Calculated properties

DFT (r2SCAN) predicts that Pb2Sc3N2 (R-3m) has an energy of formation of -1.28 eV per atom.
BEEF-vdW gives RuNb3 (Fm-3m) an energy of formation of -0.21 eV per atom.
r2SCAN+U gives WAuSbO6 (C222_1) an energy of formation of -1.55 eV per atom.
DFT (r2SCAN) gives Be3Ac4O9 (R32) an energy of formation of -3.32 eV per atom.